MnRhNiGe (manganese rhodium nickel germanide) in F4̄3m, cubic, at the lattice parameters of MnRhNiSn; DFT (PBEsol); density of states within about 0.2 eV of the Fermi level: 0.871 states/eV per atom; mean Fermi velocity: 3.383 10⁵ m/s; spin polarisation near the Fermi level: -33.51 %; largest spin moment on one atom: 3.630 μB
NiTe2 in P-3m1, on the lattice of PtTe2; rev-vdW-DF2; density of states within about 0.2 eV of the Fermi level: 0.564 states/eV per atom; mean Fermi velocity: 5.031 10⁵ m/s; Drude plasma energy (along c): 4.163 eV; resistivity times mean free path, ρλ (mean over directions): 15.13 10⁻¹⁶ Ω m²; resistivity times mean free path, ρλ (in the basal plane): 14.27 10⁻¹⁶ Ω m²; resistivity times mean free path, ρλ (along c): 17.18 10⁻¹⁶ Ω m²